DFT results

Compound  Case  Functional  Remark  Result
amorphous SiO₂ with a surface OH density of 4.1 nm⁻²  Si atom (in C2H8NSi; bonded to 2 H and N, and to O of the surface) of the adsorbed product of the step O-SiH(NMe2)2* → O-SiH2(NMe2)* + MeN=CH2 (earlier: SiH(NMe2)3 binds at O-H and loses NMe2 as HNMe2), coverage = 0.69/nm2  r²SCAN on r²SCAN+rVV10 geometries  one small patch, and a learned potential made the glass; the surface is metastable, as it has a lower form; the product may have lower forms  Bader charge of Si (ground state) 2.89 e; Bader charge of Si (with the core hole, counting its charge) 2.52 e; adsorbate's gain of Bader electrons with the core hole (which overstates the charge transfer) 0.23
clean Si(100)-p(2×2) with buckled dimers  surface Si atom (bonded to 3 Si, and to Br and Ti of the adsorbate; 0.6 Å below the adsorbate-free surface's top heavy atom; one of 2 alike) beside reacted TiBr4 (split into Br3Ti (on Si) and Br (on Si)), coverage = 0.85/nm2  r²SCAN on r²SCAN+rVV10 geometries  other products may be lower  Bader charge of Si (ground state) 0.09 e; Bader charge of Si (with the core hole, counting its charge) -0.85 e; range of the initial-state Si 2p3/2 shifts over the like atoms (highest less lowest) 0.12 eV